DFT results

Within HISS, TiCoAl (I4mm) is found to have an elastic stiffness constant C13 of 120.4 GPa, an elastic stiffness constant C33 of 238.0 GPa, an elastic stiffness constant C44 of 95.35 GPa, a Poisson's ratio (Hill) of 0.263, a polycrystalline longitudinal elastic wave velocity v_l of 7.183 km/s and a transverse elastic wave velocity in the polycrystal of 4.076 km/s.